Calculated properties

monoclinic ZrO2 (P21/c), Sc on Zr's site next to interstitial H, charge +1, spin 1/2, about C1 symmetry, nucleus: H with 1 O at 0.98 Å and 1 Sc at 2.28 Å, part of the defect, 2.66 Å from the atom with the most spin by HSE (remark: a lower, rearranged state exists) -> ¹H A-tensor principal component of least magnitude -1.79 MHz, intermediate-magnitude principal value of the ¹H hyperfine tensor -3.86 MHz, largest-magnitude principal value of the ¹H hyperfine tensor 6.55 MHz
monoclinic HfO2 (P21/c), W on Hf's site next to interstitial H, charge 0, spin 1/2, about C1 symmetry, nucleus: H with 1 W at 1.64 Å, part of the defect, 1.64 Å from the atom with the most spin by HSE -> ¹H A-tensor principal component of least magnitude -35.2 MHz, intermediate-magnitude principal value of the ¹H hyperfine tensor -66.1 MHz, largest-magnitude principal value of the ¹H hyperfine tensor -68.9 MHz
hafnon (HfSiO4), complex of substitutional titanium on the hafnium site and a hydrogen interstitial defect, charge 0, spin 1/2, about C1 symmetry, nucleus: H with 1 O at 0.98 Å, part of the defect, 2.42 Å from the atom with the most spin by HSE -> ¹H A-tensor principal component of least magnitude -3.55 MHz, intermediate-magnitude principal value of the ¹H hyperfine tensor -4.58 MHz, largest-magnitude principal value of the ¹H hyperfine tensor 13.9 MHz